First-principles data

Within transition-state theory on rev-vdW-DF2//r²SCAN+rVV10, the reaction InMe3 → InMe2* + Me* (InMe3 = trimethylindium) at a full inhibitor layer of aniline (bound by aniline → C6H6N* + ½ H2; 2.6 per nm²), less one molecule per cell, on bare Mo(110) (1.54 nm² cell, gas at 10 Pa) (remark: not checked against measurements; an upper limit; with estimated vibrations) is found to have a log10 of the reactive sticking coefficient at 250 °C of 0.0.

the gas-phase reaction WF6 + SiH3NHSiH3 → W(N(SiH3)2)F5 + HF (second reactant: a molecular model of an imide bridge; surface modeled: silicon nitride) was studied in transition-state theory with Eckart tunneling on ωB97M-V//ωB97X-D3(BJ) (remark: not checked against measurements), where its log10 of the fraction of collisions leading to reaction at 100 °C (high-pressure limit) equals -21.5, its log10 of the fraction of collisions leading to reaction at 200 °C (high-pressure limit) equals -18.2, its log10 of the fraction of collisions leading to reaction at 300 °C (high-pressure limit) equals -16.1 and its log10 of the fraction of collisions leading to reaction at 400 °C (high-pressure limit) equals -14.5.

The reaction [C4H10O3P]* + Ru(tmm)(CO)3 → [C4H10O3P]Ru(tmm)(CO)2* + CO (Ru(tmm)(CO)3 = tricarbonyl(trimethylenemethane)ruthenium) at a full inhibitor layer of butylphosphonic acid (bound by BuPO3H2 → PC4H10O3* + ½ H2; 5.6 per nm²) on bare TiN(100) (1.78 nm² cell, gas at 10 Pa) was studied in transition-state theory on rev-vdW-DF2//r²SCAN+rVV10 (remark: not checked against measurements; from a constrained structure, not a true saddle; with estimated vibrations), where its log10 of the reactive sticking coefficient at 250 °C equals -94.8.

The reaction O-H* + Ru(EtCp)2 → O-Ru(EtCp)* + EtCpH (Ru(EtCp)2 = bis(ethylcyclopentadienyl)ruthenium) at a full inhibitor layer of butanethiol (bound by BuSH + OH* → C4H9S* + H2O; 3.1 per nm²), less one molecule per cell, on amorphous Ta2O5 with 4.7 OH per nm² (1.27 nm² cell, gas at 10 Pa) was studied in transition-state theory on optB88-vdW//r²SCAN+rVV10 (remark: not checked against measurements; no saddle was found; one patch of a glass that a learned potential made; the products lie above the transition state; the slab has a lower form; with estimated vibrations), where its log10 of the reactive sticking coefficient at 250 °C equals -6.3.

Within transition-state theory with Eckart tunneling on ωB97M-V//ωB97X-D3(BJ), the gas-phase addition reaction of RuOF4 with NH3 giving Ru(NH2)(OH)F4 (remark: not checked against measurements; spin-contaminated; needs a change of spin, so may be far slower; may be far slower at low pressure) is found to have a log_10 P_rxn per collision (triplet PES, T = 100 °C, high-pressure limit) of -16.1, a log_10 P_rxn per collision (triplet PES, T = 200 °C, high-pressure limit) of -13.7, a log_10 P_rxn per collision (triplet PES, T = 300 °C, high-pressure limit) of -11.9 and a log_10 P_rxn per collision (triplet PES, T = 400 °C, high-pressure limit) of -10.6.

the gas-phase oxidative addition Ir(acac)(CO)2 + SiH2Cl2 → Ir(SiH2Cl)(acac)Cl(CO)2 (acac: acetylacetonate) was studied in transition-state theory with Eckart tunneling on ωB97M-V//ωB97X-D3(BJ) (remark: this method missed its lab check on rates; part of the path wasn't followed, so the barrier may be higher; may be far slower at low pressure), where its log10 of the fraction of collisions leading to reaction at 100 °C (high-pressure limit) equals -17.2, its log10 of the fraction of collisions leading to reaction at 200 °C (high-pressure limit) equals -14.8, its log10 of the fraction of collisions leading to reaction at 300 °C (high-pressure limit) equals -13.2 and its log10 of the fraction of collisions leading to reaction at 400 °C (high-pressure limit) equals -12.1.

the gas-phase reaction MoOF4 + SiH3OH → Mo(OSiH3)(OH)F4 (second reactant: a molecular model of a lone silanol, in its smallest model; surface modeled: silica) was studied in transition-state theory with Eckart tunneling on ωB97M-V//ωB97X-D3(BJ) (ωB97X-V for some structures) (remark: not checked against measurements), where its log10 of the fraction of collisions leading to reaction at 100 °C (high-pressure limit) equals -18.1, its log10 of the fraction of collisions leading to reaction at 200 °C (high-pressure limit) equals -15.5, its log10 of the fraction of collisions leading to reaction at 300 °C (high-pressure limit) equals -13.8 and its log10 of the fraction of collisions leading to reaction at 400 °C (high-pressure limit) equals -12.6.

the gas-phase reaction C6H5NH2 + cyclo[CH2SiH2CH2SiH2] → C6H5NHSiH2CH2SiH2CH3 (second reactant: a molecular model of a carbosilane ring of two Si; surface modeled: a low-k organosilicate) was studied in transition-state theory with Eckart tunneling on ωB97M-V//ωB97X-D3(BJ) (remark: not checked against measurements), where its log10 of the fraction of collisions leading to reaction at 100 °C (high-pressure limit) equals -25.0, its log10 of the fraction of collisions leading to reaction at 200 °C (high-pressure limit) equals -21.0, its log10 of the fraction of collisions leading to reaction at 300 °C (high-pressure limit) equals -18.4 and its log10 of the fraction of collisions leading to reaction at 400 °C (high-pressure limit) equals -16.6.

The reaction Hf(NMe2)4 → C8H23HfN4* + H* (by C-H scission; Hf(NMe2)4 = tetrakis(dimethylamido)hafnium) at a full inhibitor layer of aniline (bound by aniline → C6H6N* + ½ H2; 4.3 per nm²), less one molecule per cell, on clean NiAl(110) (0.92 nm² cell, gas at 10 Pa) was studied in transition-state theory on rev-vdW-DF2//r²SCAN+rVV10 (remark: not checked against measurements; with estimated vibrations), where its log10 of the reactive sticking coefficient at 250 °C equals -18.1.

Within transition-state theory with Eckart tunneling on ωB97M-V//ωB97X-D3(BJ), the gas-phase abstraction Ru(cymene)(chd) + OH → Ru(cyclo[C(CH(CH3)2)CHCHC(CH2)CHCH])(chd) + H2O (chd: 1,3-cyclohexadiene, cymene: p-cymene) (remark: not checked against measurements; overstated, as the saddle lies below the reactants) is found to have a log10 of the fraction of collisions leading to reaction at 100 °C (high-pressure limit) of 0.0, a log10 of the fraction of collisions leading to reaction at 200 °C (high-pressure limit) of -0.1, a log10 of the fraction of collisions leading to reaction at 300 °C (high-pressure limit) of -0.4 and a log10 of the fraction of collisions leading to reaction at 400 °C (high-pressure limit) of -0.9.

The reaction MoO2Cl2 → MoO2Cl* + Cl* at a full inhibitor layer of (dimethylamino)trimethylsilane (bound by SiMe3(NMe2) → SiC5H14N* + ½ H2; 1.9 per nm²), less one molecule per cell, on Ru(0001) (clean surface) (1.57 nm² cell, gas at 10 Pa) was studied in transition-state theory on r²SCAN+rVV10 (remark: not checked against measurements; an upper limit; with estimated vibrations), where its log10 of the reactive sticking coefficient at 400 °C equals 0.0.

Within transition-state theory with Eckart tunneling on ωB97M-V//ωB97X-D3(BJ), gas-phase ligand exchange between WOCl4 and SiH2Cl2 to form WH(O)Cl3 and SiHCl3 (remark: not checked against measurements) is found to have a log10 of the fraction of collisions leading to reaction at 100 °C (high-pressure limit) of -16.2, a log10 of the fraction of collisions leading to reaction at 200 °C (high-pressure limit) of -14.0, a log10 of the fraction of collisions leading to reaction at 300 °C (high-pressure limit) of -12.6 and a log10 of the fraction of collisions leading to reaction at 400 °C (high-pressure limit) of -11.6.

Within transition-state theory with Eckart tunneling on ωB97M-V//ωB97X-D3(BJ), gas-phase ligand exchange between Rh(CH2CHCH2)(CO)2 and Al(CH3)3 to form Rh(CH3)(CO)2 and Al(CH2CHCH2)(CH3)2 (remark: not checked against measurements; in ωB97M-V at 300 °C it's limited by the products' separation, so only an upper bound) is found to have a log10 of the fraction of collisions leading to reaction at 100 °C (high-pressure limit) of -19.9, a log10 of the fraction of collisions leading to reaction at 200 °C (high-pressure limit) of -15.4, a log10 of the fraction of collisions leading to reaction at 300 °C (high-pressure limit) of -12.4 and a log10 of the fraction of collisions leading to reaction at 400 °C (high-pressure limit) of -10.4.

the protolytic elimination of HCl from MoCl5 + CH3OH to form Mo(CH3O)Cl4 in the gas phase was studied in transition-state theory with Eckart tunneling on ωB97M-V//ωB97X-D3(BJ) (remark: this method missed its lab check on rates), where its log10 of the fraction of collisions leading to reaction at 100 °C (high-pressure limit) equals -5.7, its log10 of the fraction of collisions leading to reaction at 200 °C (high-pressure limit) equals -5.6, its log10 of the fraction of collisions leading to reaction at 300 °C (high-pressure limit) equals -5.5 and its log10 of the fraction of collisions leading to reaction at 400 °C (high-pressure limit) equals -5.4.

Within transition-state theory with Eckart tunneling on ωB97M-V//ωB97X-D3(BJ), the gas-phase ligand exchange Si(CH3)4 + AlH3 → SiH(CH3)3 + AlH2(CH3) (remark: not checked against measurements) is found to have a log10 of the fraction of collisions leading to reaction at 100 °C (high-pressure limit) of -17.3, a log10 of the fraction of collisions leading to reaction at 200 °C (high-pressure limit) of -14.6, a log10 of the fraction of collisions leading to reaction at 300 °C (high-pressure limit) of -12.8 and a log10 of the fraction of collisions leading to reaction at 400 °C (high-pressure limit) of -11.6.

The reaction O-H* + Hf(NO3)4 → O-Hf(NO3)3* + HNO3 on amorphous WO3 surface bearing 4.1 OH groups per square nanometer, a model of the native oxide on W metal (1.46 nm² cell, gas at 10 Pa) was studied in transition-state theory on r²SCAN+rVV10 (remark: this method missed its lab check on sticking probabilities; a higher saddle may lie on the way; an upper limit; no saddle was found; one patch of a glass that a learned potential made; the path is probably at a poor site), where its log10 of the reactive sticking coefficient at 250 °C equals 0.0.